Simulation summary

Task: estimate the HSE06 result for an oxygen divacancy in hexagonal lanthanum oxide (charge +1, spin 1/2, on the O site with 6 La at a mean 2.73 Å and the O site with 4 La at a mean 2.39 Å, about Cs symmetry, nucleus: La with 6 O at 2.35 to 2.71 Å, with the most spin) (remark: hardly checked against measurements for such a metal; the orbital term is left out, and may be large; the isotropic part lacks core polarization).
Answer: ¹³⁹La A-tensor principal component (smallest in magnitude) 191 MHz, principal ¹³⁹La hyperfine coupling of second-largest magnitude 196 MHz and lanthanum-139 principal hyperfine constant A_zz (largest in magnitude) 266 MHz